{"compound": "WN", "space_group": "Pm-3m, cubic", "system": "Rh solute, rich limits set by the pure elements or spontaneous vacancies, ignoring other compounds", "method": "r²SCAN", "remark": "not checked against measurements", "W-rich equilibrium activation enthalpy of interstitial diffusion, with its most stable site as the zero of energy [eV]": 5.28, "N-rich equilibrium activation enthalpy of interstitial diffusion, with its most stable site as the zero of energy [eV]": 6.24}